Calculated properties

Compound & Space group & System & Functional & Calculated band gap [eV] \\
\hline
In2BAlSb2P2 & P1, triclinic & - & MS1 & 0.67 \\
Zr2N & P-31m, trigonal & in the Zr2O lattice & hybrid DFT (HSE06) & 0.00 \\